DFT results

amorphous-phase MgSiO3, reaction Mg-O + NH3 → Mg-NH2 + H-O of one molecule with one Mg-O bond, at one 1.91 Å bond picked for a low transition state, with the attacked Mg bonded to 5 O, and the leaving O to 1 Si and 2 Mg at angles of 88° and 170° to the bond, with the molecule beside it, before it reacts / r²SCAN+rVV10 (remark: a learned potential made the glass; other bonds change too) / r(Mg_attacked–O_leaving) 1.92 Å / Mg–N distance (attacked atom to the molecule's N) 3.41 Å / d(N_molecule–H_transferred) 1.02 Å / r(leaving O···transferred H) 2.16 Å